DFT results

When MnCoNi6 in Pmm2 (-0.75% uniaxial strain along [001]) is calculated with PBEsol, the net magnetization is 1.05 μB per atom.